According to r²SCAN on HSE06 geometries, an Au–C defect pair (Au_{Si}–C_{Si}) in Si (charge 0, spin 1/2, about Cs symmetry, nucleus: Si with 4 Si at 2.35 to 2.38 Å, 5.86 Å from the atom with the most spin, mean of 2 alike) has an integrated spin magnetization in the atom's Voronoi volume of 0.033 electrons.